orthorhombic perovskite yttrium scandate
functional: r2SCAN meta-GGA
position of the strongest infrared absorption band: 388 1/cm
band strength A of the most intense IR absorption: 629 km/mol
total integrated IR intensity: 5291 km/mol
max. polar LO freq.: 705 1/cm

strontium erbium ruthenium oxide (Sr2ErRuO6) [P21/c, monoclinic]
functional: r²SCAN and HSE06
position of the strongest infrared absorption band: 532 1/cm
band strength A of the most intense IR absorption: 2162 km/mol
total integrated IR intensity: 12272 km/mol
max. polar LO freq.: 737 1/cm

copper cobalt gallium oxide (CuCoGaO4) [Imma, orthorhombic]
functional: r²SCAN+U and HSE06
position of the strongest infrared absorption band: 405 1/cm
band strength A of the most intense IR absorption: 1061 km/mol
total integrated IR intensity: 3766 km/mol
max. polar LO freq.: 664 1/cm

magnesium nickel oxide (Mg3Ni5O8) [R-3m, rhombohedral]
functional: r²SCAN+U and HSE06
position of the strongest infrared absorption band: 396 1/cm
band strength A of the most intense IR absorption: 4767 km/mol
total integrated IR intensity: 9145 km/mol
max. polar LO freq.: 647 1/cm

BaMgO2 [P3121]
functional: r2SCAN meta-GGA
position of the strongest infrared absorption band: 165 1/cm
band strength A of the most intense IR absorption: 444 km/mol
total integrated IR intensity: 2247 km/mol
max. polar LO freq.: 669 1/cm

barentsite (Na7Al(CO3)2(HCO3)2F4)
functional: r2SCAN meta-GGA
position of the strongest infrared absorption band: 2653 1/cm
band strength A of the most intense IR absorption: 5434 km/mol
total integrated IR intensity: 19575 km/mol
max. polar LO freq.: 2727 1/cm

K3SbTe3 [P213]
functional: r²SCAN+rVV10 and r²SCAN
position of the strongest infrared absorption band: 165 1/cm
band strength A of the most intense IR absorption: 146 km/mol
total integrated IR intensity: 607 km/mol
max. polar LO freq.: 177 1/cm

tetragonal potassium borohydride
functional: r2SCAN meta-GGA
position of the strongest infrared absorption band: 2361 1/cm
band strength A of the most intense IR absorption: 1035 km/mol
total integrated IR intensity: 2036 km/mol
max. polar LO freq.: 2410 1/cm

Cs2NaBiCl6 [Fm-3m]
functional: r²SCAN+rVV10 and r²SCAN
position of the strongest infrared absorption band: 221 1/cm
band strength A of the most intense IR absorption: 1294 km/mol
total integrated IR intensity: 1693 km/mol
max. polar LO freq.: 274 1/cm

GeSiON2 [Cm, monoclinic]
functional: r2SCAN meta-GGA
position of the strongest infrared absorption band: 831 1/cm
band strength A of the most intense IR absorption: 1129 km/mol
total integrated IR intensity: 5092 km/mol
max. polar LO freq.: 1135 1/cm

strontium iron tantalum oxide (Sr2FeTaO6) [P21/c, monoclinic]
functional: r²SCAN+U and HSE06
position of the strongest infrared absorption band: 211 1/cm
band strength A of the most intense IR absorption: 2360 km/mol
total integrated IR intensity: 12985 km/mol
max. polar LO freq.: 755 1/cm

TiOCl (titanium(III) oxychloride) [Pmmn, orthorhombic]
functional: r²SCAN+U+rVV10 and HSE06
position of the strongest infrared absorption band: 426 1/cm
band strength A of the most intense IR absorption: 1690 km/mol
total integrated IR intensity: 2515 km/mol
max. polar LO freq.: 781 1/cm

Cs3AuO (cesium auride oxide) [P63/mmc, hexagonal]
functional: r²SCAN+rVV10 and r²SCAN
position of the strongest infrared absorption band: 263 1/cm
band strength A of the most intense IR absorption: 887 km/mol
total integrated IR intensity: 1583 km/mol
max. polar LO freq.: 314 1/cm

Cu2SiSe3 [Cmc21, orthorhombic]
functional: r2SCAN meta-GGA
position of the strongest infrared absorption band: 426 1/cm
band strength A of the most intense IR absorption: 359 km/mol
total integrated IR intensity: 1206 km/mol
max. polar LO freq.: 444 1/cm

calcium ruthenium oxide (Ca2Ru3O8) [C2/m, monoclinic]
functional: r²SCAN and HSE06
position of the strongest infrared absorption band: 532 1/cm
band strength A of the most intense IR absorption: 2045 km/mol
total integrated IR intensity: 12833 km/mol
max. polar LO freq.: 708 1/cm

gold scandium telluride (AuScTe2) [P-421m, tetragonal]
functional: r²SCAN+rVV10 and r²SCAN
position of the strongest infrared absorption band: 162 1/cm
band strength A of the most intense IR absorption: 465 km/mol
total integrated IR intensity: 1333 km/mol
max. polar LO freq.: 233 1/cm

Rb3CoF6 (rubidium hexafluorocobaltate(III)) [C2/m, monoclinic]
functional: r²SCAN+U and HSE06
position of the strongest infrared absorption band: 477 1/cm
band strength A of the most intense IR absorption: 457 km/mol
total integrated IR intensity: 1957 km/mol
max. polar LO freq.: 541 1/cm

α-PbO2-type manganese(II) fluoride
functional: r²SCAN+U and HSE06
position of the strongest infrared absorption band: 316 1/cm
band strength A of the most intense IR absorption: 175 km/mol
total integrated IR intensity: 751 km/mol
max. polar LO freq.: 508 1/cm

LaAlO3 (lanthanum aluminate) [Imma, orthorhombic]
functional: r2SCAN meta-GGA
position of the strongest infrared absorption band: 426 1/cm
band strength A of the most intense IR absorption: 884 km/mol
total integrated IR intensity: 4661 km/mol
max. polar LO freq.: 730 1/cm

aluminum vanadium molybdenum oxide (AlVMoO7) [Pnma, orthorhombic]
functional: r2SCAN meta-GGA
position of the strongest infrared absorption band: 912 1/cm
band strength A of the most intense IR absorption: 1262 km/mol
total integrated IR intensity: 9712 km/mol
max. polar LO freq.: 1093 1/cm

Sr2S2O7 [Cm, monoclinic]
functional: r2SCAN meta-GGA
position of the strongest infrared absorption band: 945 1/cm
band strength A of the most intense IR absorption: 909 km/mol
total integrated IR intensity: 5832 km/mol
max. polar LO freq.: 1182 1/cm

LaSe2F [P-1, triclinic]
functional: r2SCAN meta-GGA
position of the strongest infrared absorption band: 317 1/cm
band strength A of the most intense IR absorption: 292 km/mol
total integrated IR intensity: 1016 km/mol
max. polar LO freq.: 357 1/cm

CuAuSeS3 [P21/m]
functional: r2SCAN meta-GGA
position of the strongest infrared absorption band: 334 1/cm
band strength A of the most intense IR absorption: 54.7 km/mol
total integrated IR intensity: 218 km/mol
max. polar LO freq.: 443 1/cm

barium magnesium tantalum nitride (BaMgTaN3) [Cmcm, orthorhombic]
functional: r2SCAN meta-GGA
position of the strongest infrared absorption band: 366 1/cm
band strength A of the most intense IR absorption: 2796 km/mol
total integrated IR intensity: 8874 km/mol
max. polar LO freq.: 858 1/cm

Cu3PS4 [I-42m]
functional: r2SCAN meta-GGA
position of the strongest infrared absorption band: 447 1/cm
band strength A of the most intense IR absorption: 1145 km/mol
total integrated IR intensity: 1921 km/mol
max. polar LO freq.: 489 1/cm

Cs2PbN2O6Cl2 [I41/amd, tetragonal]
functional: r2SCAN meta-GGA
position of the strongest infrared absorption band: 1444 1/cm
band strength A of the most intense IR absorption: 2423 km/mol
total integrated IR intensity: 4956 km/mol
max. polar LO freq.: 1499 1/cm

C16H14K2N6O5 [C2, monoclinic]
functional: r²SCAN+rVV10 and r²SCAN
position of the strongest infrared absorption band: 3444 1/cm
band strength A of the most intense IR absorption: 2344 km/mol
total integrated IR intensity: 9820 km/mol
max. polar LO freq.: 3459 1/cm

Cs3SbO4 [Pnma, orthorhombic]
functional: r²SCAN+rVV10 and r²SCAN
position of the strongest infrared absorption band: 712 1/cm
band strength A of the most intense IR absorption: 514 km/mol
total integrated IR intensity: 2728 km/mol
max. polar LO freq.: 746 1/cm

PbSe2 (lead diselenide) [Pa-3, cubic]
functional: r²SCAN+rVV10 and r²SCAN
position of the strongest infrared absorption band: 91 1/cm
band strength A of the most intense IR absorption: 452 km/mol
total integrated IR intensity: 533 km/mol
max. polar LO freq.: 129 1/cm

mercury beryllium telluride (HgBeTe2) [P-4m2, tetragonal]
functional: r²SCAN+rVV10 and r²SCAN
position of the strongest infrared absorption band: 383 1/cm
band strength A of the most intense IR absorption: 746 km/mol
total integrated IR intensity: 1151 km/mol
max. polar LO freq.: 452 1/cm

C3H12Li2N6O7S [C2/c]
functional: r²SCAN+rVV10 and r²SCAN
position of the strongest infrared absorption band: 3590 1/cm
band strength A of the most intense IR absorption: 1420 km/mol
total integrated IR intensity: 19606 km/mol
max. polar LO freq.: 3608 1/cm

Ga2GeS [I-42d, tetragonal]
functional: r2SCAN meta-GGA
position of the strongest infrared absorption band: 270 1/cm
band strength A of the most intense IR absorption: 811 km/mol
total integrated IR intensity: 1407 km/mol
max. polar LO freq.: 313 1/cm